Computed values

crystal; case; theory; remark; result
clean, distorted cubic TaN(100) surface; "Cl atom (bonded to W, and to Ta of the surface; Cl-W 2.51 Å, Cl-surface Ta 2.46 Å; one of 2 alike) of intact adsorbed WCl5, surface coverage 0.65 nm⁻²"; RPBE ΔSCF on r2SCAN+rVV10 geometries; "not checked against measurements; the thin slab distorts; the surface is metastable, as it has a lower form; the slab is probably too thin, so it may be 0.4 eV off"; core-level Cl 2p3/2 binding-energy shift (relative to Cl bonded to H in gaseous HCl, after adding the adsorbate-free surface's work function) -4.94 eV
the reaction Ru(PF3)* → Ru* + PF3* on Ru(0001) precovered with 5.9 CO per nm²; 1.02 nm² cell; harmonic transition-state theory on optB88-vdW//rev-vdW-DF2; "the same calculation in rev-vdW-DF2 missed its lab check on clean surfaces' barriers; a bond is so stretched that an adsorbate may be little more than its pieces; a ligand is bound by another atom than usual"; "log10 of the forward rate constant in s⁻¹ (200 °C) 9.1; log10 of the forward rate constant in s⁻¹ (300 °C) 9.7; log10 of the forward rate constant in s⁻¹ (400 °C) 10.0"